Computed values

When a complex of Mg replacing Si and Ti replacing Si in beta-Si3N4 (charge -1, C1 symmetry) is calculated with PBEsol at r2SCAN's lattice, the mean distance from Mg to 3 N neighbours (for the defect's Mg) is 1.937 Å.